Computed values

hexagonal Ca10Si3O12(SO4)3F2 in P-6 by r²SCAN -> volume 12.6 A^3/atom
orthorhombic Ba2MgCl6 in P212121 by HSE06 -> calculated E_gap 6.38 eV
AuRuTe4 in P2/m, (11-1) surface by r²SCAN -> surface energy γ 0.45 J/m^2
trigonal MnPt2Se6 in P-31m by r2SCAN+rVV10 -> formation enthalpy -0.50 eV atom⁻¹
SrMoO3 in Imma by r²SCAN -> D_calc 6.09 g/cm3, energy above the convex hull of competing phases -8 meV per atom, cohesive energy 5.83 eV atom⁻¹, electronic density of states at the Fermi level N(EF) 0.30 per eV per atom; vs expt.: SrMoO3 (cubic perovskite, Pm-3m): density 6.127 g/cm³ (theoretical density)
orthorhombic La2Cu2Ga in Immm, (011) surface by r²SCAN -> electron work function 2.45 eV
monoclinic Bi5In2O12 in C2/m by r²SCAN -> modulus of elasticity in shear 35 GPa, E-modulus 95 GPa
triclinic Y36W5SbO72 in P-1 by r²SCAN -> D_calc 5.82 g/cm3, energy above the convex hull of competing phases 5 meV per atom, cohesive energy 7.05 eV atom⁻¹, electronic density of states at the Fermi level N(EF) 0.20 per eV per atom
trigonal potassium pentavanadate (K3V5O14) in P31m by r²SCAN -> formation enthalpy -2.56 eV atom⁻¹
La4S2Cl3 in P-3m1 by r2SCAN+rVV10 -> volume 26.6 A^3/atom
hexagonal UMn6Ge6 in P6/mmm by r²SCAN -> volume 14.9 A^3/atom
orthorhombic MoCr2C in Cmcm, (112) surface, nonmagnetic calculation by r²SCAN -> surface energy γ 3.09 J/m^2
monoclinic bismuth zinc titanate (Bi2ZnTiO6) in Cm by r2SCAN+rVV10 -> formation enthalpy -2.01 eV atom⁻¹
monoclinic ordered Hf0.25Ti0.75C in C2/m by r²SCAN -> magnetization M 0.00 μ_B/atom
orthorhombic chromium orthoniobate (CrNbO4) in Pbcn by r²SCAN -> largest atom-resolved magnetic moment 2.33 μ_B, saturation magnetisation μ_0M_s 0.00 T, energy gain of the FM state over the most stable alternative spin configuration -42 meV per magnetic atom
hexagonal Eu3Pt13B2 in P6/mmm by r2SCAN+rVV10 -> modulus of elasticity in shear 72 GPa, E-modulus 191 GPa
BaMgIn11 in C2/m by r2SCAN+rVV10 -> formation enthalpy -0.17 eV atom⁻¹
CuAl8 in I4/mmm by r²SCAN -> D_calc 3.36 g/cm3, energy above the convex hull of competing phases 35 meV per atom, cohesive energy 3.66 eV atom⁻¹, electronic density of states at the Fermi level N(EF) 0.38 per eV per atom
orthorhombic Hf3ZrN in Pmn21, (010) surface by r²SCAN (remark: on (010), next to Hf and Zr) -> r2SCAN dissociative adsorption energy of H2 (adjacent fragments) -2.24 eV
tetragonal Sc2NiAg in P4/mmm, (001) surface, nonmagnetic calculation by r²SCAN -> surface energy γ 1.23 J/m^2
monoclinic Ti4TaIr in C2/m, (110) surface by r²SCAN -> electron work function 3.52 eV
rhombohedral NaMg4P3 in R-3m, Ge_i by r²SCAN (remark: with the framework broken) -> binding energy (BE) of one additional Ge atom -2.46 eV
cubic ZrW2 in Fd-3m, (311) surface by PBEsol -> electron work function 4.06 eV
orthorhombic Ca3Ti2O7 in Cmc21, (100) surface by r2SCAN+rVV10 -> electron affinity at the semilocal level 1.77 eV, IE (semilocal DFT) 4.67 eV